First-principles data

At the HSE06 level, Ni2P2Se3S3 (P1) shows a theoretical monolayer band gap of 2.79 eV.
According to HSE06, Mn2Ga2S5 (P-3m1) has a theoretical monolayer band gap of 1.66 eV.
At the HSE06 level, CoPt3O8 (R-3m) shows a theoretical monolayer band gap of 2.34 eV.
At the r2SCAN+rVV10 level, CaCl2·2H2O (Pbcn) shows a theoretical monolayer band gap of 6.48 eV and a theoretical minimum direct band gap of the monolayer of 6.53 eV.
At the HSE06 level, Y2GeCl8 (C2/m) shows a theoretical monolayer band gap of 4.01 eV.
At the HSE06 level, FeTa2F12 (P-1) shows a theoretical monolayer band gap of 3.88 eV.
According to HSE06, LaSAt (R-3m) has a theoretical monolayer band gap of 3.36 eV.
At the HSE06 level, MgGeI4 (C2/m) shows a theoretical monolayer band gap of 3.17 eV.